Calculated properties

Si monovacancy near the interface between SiO2 and Si(111), 1.5 Å into the Si from interface 2, at a site bonded to 4 Si / DFT-HSE06 (remark: one site in one model; one charge is only metastable; the defect moves or rebonds away from this site; includes a wider rearrangement of the stack; this method missed its lab check) / transition level above valence band of Si (+1/0): -0.08 eV / transition level below conduction band of Si (+1/0): 1.21 eV / transition level above valence band of amorphous SiO2 (+1/0): 3.57 eV / transition level below conduction band of amorphous SiO2 (+1/0): 3.90 eV